Calculated properties

In$_4$AgNi$_7$ (Imm2) was studied in PBEsol, where its density of states within about 0.4 eV of the Fermi level equals 0.709 states/eV per atom.

Al$_8$Fe$_4$Hf (I4/mmm) (at 2.5 gigapascals) was studied in HSE06, where its density of states within about 0.4 eV of the Fermi level equals 0.306 states/eV per atom, its spin polarisation near the Fermi level equals -13.26 % and its largest spin moment on one atom equals 2.357 μB.

ZrMo$_4$STe$_9$ (Cm) was studied in r2SCAN, where its density of states within about 0.4 eV of the Fermi level equals 0.321 states/eV per atom.

SnAlFe$_{14}$ (Cmmm) ((010) in-plane biaxial strain of +2%, no out-of-plane cell relaxation) was studied in PBEsol, where its density of states within about 0.4 eV of the Fermi level equals 0.926 states/eV per atom, its spin polarisation near the Fermi level equals -9.06 %, its largest spin moment on one atom equals 2.436 μB, its energy relative to the unstrained cell equals 10.97 meV/atom and its mean in-plane stress, positive in tension equals 7.585 GPa.

NbSn2 (Fddd) (+1.6% biaxial strain in the (001) plane, other dimensions held) was studied in SOGGA11, where its density of states within about 0.4 eV of the Fermi level equals 0.549 states/eV per atom.

Zr9Pd11 (I4/m) (at 16 GPa) was studied in LDA, where its density of states within about 0.4 eV of the Fermi level equals 0.864 states/eV per atom.

Within PBEsol, In12C2P3N (P1) is found to have a density of states within about 0.4 eV of the Fermi level of 0.273 states/eV per atom.

Within r2SCAN, PdPt3Si4 (P-1) (-3% uniaxial strain along [100]) is found to have a density of states within about 0.4 eV of the Fermi level of 0.237 states/eV per atom, an energy relative to the unstrained cell of 8.746 meV/atom and a uniaxial stress, positive in tension of -6.355 GPa.

NbW5Mo2 (I4/mmm) was studied in MS-B86bl, where its density of states within about 0.4 eV of the Fermi level equals 0.449 states/eV per atom.

Ir$_{13}$Mn$_3$ (Amm2) was studied in r2SCAN+rVV10 (remark: not the ground state), where its density of states within about 0.4 eV of the Fermi level equals 0.872 states/eV per atom, its spin polarisation near the Fermi level equals 13.99 % and its largest spin moment on one atom equals 3.595 μB.

Ba2TiRuO6 (I4/mmm) was studied in PBEsol, where its density of states within about 0.4 eV of the Fermi level equals 0.308 states/eV per atom, its spin polarisation near the Fermi level equals -44.54 % and its largest spin moment on one atom equals 1.140 μB.

Within OFR2, CuWS4 (P2/c) (at 6 GPa) is found to have a density of states within about 0.4 eV of the Fermi level of 0.490 states/eV per atom.

Co$_5$NiGe$_3$ (P6$_3$/mcm) (at 2 gigapascals) was studied in LDA, where its density of states within about 0.4 eV of the Fermi level equals 1.064 states/eV per atom, its spin polarisation near the Fermi level equals -8.81 % and its largest spin moment on one atom equals 0.239 μB.

Within SOGGA11, Pd$_9$ScMg$_2$ (R$\bar{3}$m) (at 12 gigapascals) is found to have a density of states within about 0.4 eV of the Fermi level of 0.602 states/eV per atom.

Within r2SCAN, Pt$_9$FeW$_2$ (P4/mmm) is found to have a density of states within about 0.4 eV of the Fermi level of 0.812 states/eV per atom, a spin polarisation near the Fermi level of -49.93 %, a shear modulus (Hill average) of 90.60 GPa, a Young's modulus (Hill average) of 244.7 GPa, an elastic constant C11 of 362.4 GPa and an elastic constant C12 of 233.6 GPa.

Within revTPSS, Zn$_6$Se$_5$Te (P$\bar{3}$m1) is found to have a density of states within about 0.4 eV of the Fermi level of 0.188 states/eV per atom.